First-principles data

crystal; system; method; remark; IP (surface near the dopants) [eV]; IE (face away from the dopants) [eV]; electron affinity Eea of the film face nearer the dopant atoms [eV]; χ (surface far from the dopants) [eV]; calculated E_gap (counting any surface states) [eV]
antipolar Pbca Hf₀.₅Zr₀.₅O₂ (001) slab in vacuum (6 cation layers); indexed on a 10.0 × 5.2 × 5.1 Å cell, Hf and Zr in alternate planes, bare, doped with 2 N for O and 1 O vacancy per 53 Å² cell, dopants in the second cation layer; one-shot HSE06 on r2SCAN+rVV10 orbitals and geometries; "not checked against measurements; includes a lasting rearrangement of the host; includes a move of the O vacancy to the surface; the k-mesh can miss a band edge"; 7.99; 7.40; 3.30; 2.72; 4.69